1. Ruddlesden–Popper Sr3Ti2O7 in I4/mmm: r2SCAN meta-GGA shear modulus 92.7 GPa, Young's modulus 232 GPa
2. NaAuF<sub>4</sub> in I4/mcm, tetragonal: r2SCAN meta-GGA shear modulus 20 GPa, Young's modulus 52 GPa
3. CuTe2Cl in P21/c: r²SCAN+rVV10 shear modulus 13 GPa, Young's modulus 32 GPa
4. AcPuO4 in R-3m: r2SCAN meta-GGA shear modulus 59 GPa, Young's modulus 158 GPa
5. cubic AlF<sub>3</sub>: r2SCAN meta-GGA shear modulus 84 GPa, Young's modulus 210 GPa
6. LaAgSn in P6<sub>3</sub>mc, hexagonal: r2SCAN meta-GGA shear modulus 37 GPa, Young's modulus 93 GPa
7. zinc-blende BeS in F-43m: r2SCAN meta-GGA shear modulus 70 GPa, Young's modulus 169 GPa
8. ScInSe<sub>3</sub> in R3m, rhombohedral: r²SCAN+rVV10 shear modulus 19.7 GPa, Young's modulus 50.1 GPa
9. LuRe<sub>2</sub> in Fd-3m, cubic: r2SCAN meta-GGA shear modulus 66 GPa, Young's modulus 180 GPa
10. Fe<sub>2</sub>TaIn in Fm-3m, cubic: r2SCAN meta-GGA shear modulus 89 GPa, Young's modulus 224 GPa
11. Pd<sub>2</sub>AsSe<sub>3</sub> in P2<sub>1</sub>, monoclinic: r2SCAN meta-GGA shear modulus 27 GPa, Young's modulus 73 GPa
12. KMnP in P4/nmm, tetragonal: r²SCAN+rVV10 shear modulus 24 GPa, Young's modulus 58 GPa
13. Nb<sub>2</sub>OsB<sub>2</sub> in P4/mbm, tetragonal: r2SCAN meta-GGA shear modulus 174 GPa, Young's modulus 436 GPa
14. Mg8O7(OH)2 in R-3m: r²SCAN+rVV10 shear modulus 98 GPa, Young's modulus 233 GPa
15. Pt<sub>8</sub>Pb in I4/mmm, tetragonal: r2SCAN meta-GGA shear modulus 43 GPa, Young's modulus 122 GPa
16. LaCu<sub>2</sub> in P6/mmm, hexagonal: r2SCAN meta-GGA shear modulus 17 GPa, Young's modulus 48 GPa